compound	space group	system	functional	remark	result
monoclinic HfO2	P2_1/c	Y at the Hf position complexed with Cu at an interstitial site, ground-state configuration in each charge state	HSE06	not checked against measurements	(+2/+1) thermodynamic transition level above the valence band edge 0.88 eV; linear pressure coefficient of ε(+2/+1) − E_VBM -4 meV/GPa; pressure coefficient of the (+2/+1) transition level relative to the conduction band, as depth below the CBM 5 meV/GPa
ordered Hf0.5Zr0.5O2	P2_1	Ba at the Hf position, chemically ordered alloy	DD-RSH-CAM	-	(0/-2) thermodynamic transition level above the valence band edge 2.29 eV; (0/-2) thermodynamic transition level below the conduction band edge 4.43 eV